formula; space group; case; functional; remark; energy cost of swapping two nearby atoms [eV]
B4C; Cm; B and C on each other's sites, charge: 0; r2SCAN; -; 0.25
Pm2Ni3OsGe4; #115; nickel–osmium anti-site defect pair, charge: 0; r2SCAN; -; 0.07
In2W3O12; #60; indium–tungsten anti-site defect pair, charge: 0; r2SCAN; -; 4.66
ScPd2Ga; #225; gallium–palladium anti-site defect pair, charge: 0; r2SCAN; -; 1.13
BaSr3O4; #65; barium–strontium anti-site defect pair, charge: 0; r2SCAN; -; -0.15
Ba2LaSbO6; #12; barium–lanthanum anti-site defect pair, charge: 0; r2SCAN; -; 1.85
PrNiIn4; #63; indium–nickel anti-site defect pair, charge: 0; r2SCAN; -; 1.56
PdAl2; #225; aluminum–palladium anti-site defect pair, charge: 0; r2SCAN; -; 2.19
CaLaPtGe2; C2/m; Ca and La on each other's sites, charge: 0; r2SCAN; -; 0.35
Zr5Al3C; #193; aluminum–zirconium anti-site defect pair, charge: 0; r2SCAN; -; 1.53
FeB-type MnB; -; boron–manganese anti-site defect pair, charge: 0; r2SCAN; ends as another defect, in which an exchanged atom lies far from the site that it was given; 7.79
ScPd2Ag; P4/mmm; Ag and Pd on each other's sites, charge: 0; r2SCAN; -; 0.18